Compound	System	Theory	Remark	Chlorine–chlorine bond length [Å]	Interatomic distance of the Cl-Ir bond (adsorbate to substrate) [Å]	Height along the surface normal, measured from the adsorbate-free slab's topmost heavy atom [Å]
0.25 ML O(fcc)/Ir(111)-(2×2)	Cl atom (bonded to Cl, and to Ir of the surface) of intact adsorbed Cl2, surface coverage 0.98 nm⁻²	r2SCAN+rVV10	at best metastable, as a reacted form is lower	2.24	2.29	1.0